trigonal Ti₃SrBa₂O₉ [P3̄m1, #164]
functional: LAK
remark: doubtful: it includes the strain energy of another functional's geometry
energy relative to the composition-weighted average of BaTiO₃ and SrTiO₃ in their Pm3̄m forms: 5.181 meV per atom